First-principles data

When pyrochlore Sm2Zr2O7 is calculated with derived from DFT (r²SCAN) (remark: 4f levels left out), the band gap of the r2SCAN starting point for G0W0 is 3.89 eV.

When Ca(OH)Cl (No. 186) is calculated with DFT (r2SCAN), the mean atomic volume is 15.9 A^3/atom.